[PBE0-D3(BJ)//ωB97X-D3(BJ)] gas-phase abstraction reaction of PtCl2(CO)2 with SiCl3 to give PtCl(CO)2 and SiCl4 (remark: the same calculation in ωB97M-V missed its lab check on transition metals' reaction enthalpies; strong spin-orbit coupling is left out): Δ_rH(298 K) = -126.1 kJ mol⁻¹
[r2SCAN+rVV10//rev-vdW-DF2] CH3NC(CH3)NCH2 adsorbed on Sc/Si-terminated ScSi(010) (axes c < a < b) (remark: the same calculation in rev-vdW-DF2 missed its lab check; the program warned about an electronic state): E_ads (negative if bound) = -3.52 eV, formation energy referenced to gas-phase CH4, NH3 and H2 = 3.40 eV
[HSE06-D3(BJ)//r2SCAN+rVV10] H-passivated 4H-SiC(0001), reaction CH3(g) + H* → CH4(g) (abstraction by a radical) at a surface Si atom, A = 0.98 nm² per surface cell (remark: not checked against measurements): energy of adsorption before reaction, with negative values for bound states = -0.12 eV, reaction energy with both reactants and products at infinite separation = -0.80 eV, energy change from separated reactants to products still adsorbed on the surface = -0.93 eV, desorption energy E_des (gaseous product) = 0.13 eV
[r2SCAN] amorphous mixed oxide of indium, gallium and zinc in the atomic proportions 10:1:1, In atom (with a share of the trapped electrons; neighbours O at 2.14, 2.18, 2.39 and 2.49 Å; nearest metal In at 3.20 Å; 1.79 Å from the defect) at an O vacancy (charge 0; the missing O was bonded to 3 In; nearest metals In at 1.8 Å, In at 1.8 Å, In at 3.0 Å, In at 3.2 Å and In at 3.5 Å) (remark: a learned potential made the glass): number of s electrons gained within the atom's sphere on introducing the defect = 0.14
[r2SCAN with HSE06 band edges] monoclinic HfO2 (space group P21/c, no. 14), point defect Ta_i (remark: a lower state may be missing): most positive stable charge state = 5 e, lowest thermodynamically stable charge state = -1 e
[B2GP-PLYP-D3(BJ)//ωB97X-D3(BJ)] dissociative electron ionisation of isolated Co(SiH3)(CO)2 (products: Co(CO)2, SiH3⁺, 2 e⁻) (remark: not checked against measurements; the double hybrid and the other functionals disagree; a ground state's spin is unsure; spin-contaminated): thermochemical threshold at 0 K = 9.04 eV
[optB88-vdW//rev-vdW-DF2] the reaction Ni(CH3NC(CH3)NCH2)(Me-amd)* → Ni(Me-amd)* + CH3NC(CH3)NCH2* on Ni-terminated δ-Ni2Si(100) (axes b < a < c), Me-amd: N,N'-dimethylacetamidinate (remark: the same calculation in rev-vdW-DF2 missed its lab check): activation energy from the adsorbed reactant = 0.28 eV
[r2SCAN+rVV10] substitutional Mo on the S site in freestanding 2H-MoS2 monolayer (remark: such values missed their lab check): (+1/0) charge transition level above the VBM = 0.40 eV, (+1/0) charge transition level below the CBM = 1.36 eV, ε(+1/0) − E_vac = -5.76 eV, (0/−1) charge transition level above the VBM = 1.41 eV, (0/−1) charge transition level below the CBM = 0.36 eV, ε(0/-1) − E_vac = -4.75 eV
[HSE06] alpha-Al2O3 (space group R-3c), Li on Al's site, in its lowest form at each charge (remark: not checked against measurements): shift of the defect formation energy on -1.5% hydrostatic volume change, q = -2, Fermi level pinned at the valence band maximum = 103 meV, shift of the defect formation energy on +1.5% hydrostatic volume change, q = -2, Fermi level pinned at the valence band maximum = -111 meV, formation energy at -2% (001) biaxial strain relative to the unstrained crystal, charge state -2, Fermi level at the valence band maximum = 72 meV, formation energy at +2% (001) biaxial strain relative to the unstrained crystal, charge state -2, Fermi level at the valence band maximum = -567 meV, formation energy at -1% strain under [100] uniaxial stress relative to the unstrained crystal, charge state -2, energetically most favourable orientation, Fermi level at the valence band maximum = 13 meV, formation energy at +1% strain under [100] uniaxial stress relative to the unstrained crystal, charge state -2, energetically most favourable orientation, Fermi level at the valence band maximum = -100 meV
[DD-PBE0 on r2SCAN geometries] extra Sn atom in fluorosilicate glass (SiOF) with 7% F, charge q = +2, E_F − E_VBM = E_g/2, mean of the per-cell minimum-energy sites (remark: not checked against measurements; the glass is a bond-switching model): E_sol (ref. free Sn atom) = -0.92 eV
[rev-vdW-DF2 with spin-orbit coupling] ML WS2/ML Al2Se3 vdW heterostructure (Al2Se3 in the polar α-In2Se3 phase), 2×2 WS2 on the octahedral side of a √3×√3 polar layer strained to match, 30° twist, P away from WS2 (remark: not checked against measurements): valence band maximum of WS2 relative to that of the polar layer = 0.596 eV, WS2 VBM vs. vacuum below the polar layer = -3.882 eV
[r2SCAN + dilute-defect thermodynamics with r2SCAN vibrations] Al8Mo3 (space group C2/m), interstitial Mo, in an open site, not as a dumbbell, lowest such form found, cell with β = 101° (remark: not checked against measurements; uses lower magnetic states in which it wasn't relaxed): log10 c_eq (per lattice site) at 400 °C, stoichiometric composition = -41.2, log10 c_eq (per lattice site) at 400 °C, Al-rich by 0.2 at.% = -49.8, log10 c_eq (per lattice site) at 400 °C, Mo-rich by 0.2 at.% = -33.3